amorphous InGaZnO4 with a surface OH density of 6.9 nm⁻², band of the bend of OH bonded to two Zn (the higher in wavenumber of 2 such; one mode per cell) at the reacting site after the step O-MoO2Cl* + H2O → O-MoO2(OH)* + HCl (earlier: MoO2Cl2 binds at O-H and loses Cl as HCl), cell area 1.2 nm² by rev-vdW-DF2 (remark: not checked against measurements; one small patch, and a learned potential made the glass; the product may have lower forms) -> infrared intensity (per cell, field normal to the surface) 2.8 km/mol
OH-terminated α-cristobalite SiO2(101) with 4.9 single Si-OH groups per nm², band of the Si-O stretch of OH bonded to Si (mixed with the bend of OH bonded to Si; motion of the slab's own bonds; the higher in wavenumber of 2 such; 6 modes per cell) at the reacting site before the step O-HfCl3* + Me2NNH2 → O-HfCl2(NHNMe2)* + HCl (earlier: HfCl4 binds at O-H and loses Cl as HCl), cell area 1.6 nm² by DFT (PBEsol) (remark: not checked against measurements) -> infrared intensity (per cell, field normal to the surface) 270 km/mol
hydroxylated m-HfO2(-111) with 2.3 terminal and 2.3 bridging OH groups per nm², band of the rock of CH3 bonded to C (mixed with the twist of CH2 bonded to Al and C; the higher in wavenumber of 2 such; one mode per cell) at the reacting site after the step O-H* + AlEt3 → O-AlEt2* + C2H6, cell area 1.3 nm² by rev-vdW-DF2 (remark: not checked against measurements; the product may have lower forms) -> infrared intensity (per cell, field normal to the surface) 0.6 km/mol
hydroxyl-covered (0001) face of alpha-Al2O3 with 15.3 bridged OH groups/nm², band of the O-H stretch of hydrogen-bonded OH bonded to two Al (the 4th highest in wavenumber of 4 such; one mode per cell) at the reacting site after the step O-H* + (O)2HfCl2* → (O)3HfCl* + HCl (earlier: HfCl4 binds at O-H and loses Cl as HCl, then the grafted group loses Cl as HCl to another O-H), cell area 1.4 nm² by r²SCAN+rVV10 (remark: not checked against measurements; the product may have lower forms) -> infrared intensity (per cell, field normal to the surface) 0.1 km/mol